Simulation summary

a Si vacancy near the interface of SiO2 on relaxed Si0.5Ge0.5(001) (8.9 Å into the Si0.5Ge0.5 from interface 2, at a site bonded to 2 Ge + 2 Si) was studied in HSE06 hybrid DFT (remark: one site in one model; not converged with the cell's size; this method missed its lab check), where its transition level above valence band of Si0.5Ge0.5 (0/-1) equals 0.27 eV, its transition level below conduction band of Si0.5Ge0.5 (0/-1) equals 0.66 eV, its transition level above valence band of amorphous SiO2 (0/-1) equals 4.51 eV, its transition level below conduction band of amorphous SiO2 (0/-1) equals 2.96 eV, its transition level above valence band of Si0.5Ge0.5 (-1/-2) equals 0.51 eV and its transition level below conduction band of Si0.5Ge0.5 (-1/-2) equals 0.42 eV.